* PbGeSSe (space group R3m): MACE-MPA-0 (machine-learned potential) formation energy -0.36 eV/atom
* cubic Laves phase CaPt2: CHGNet 0.3.0 (machine-learned potential) lowest optical phonon at the zone centre (negative if imaginary) 38.58 cm⁻¹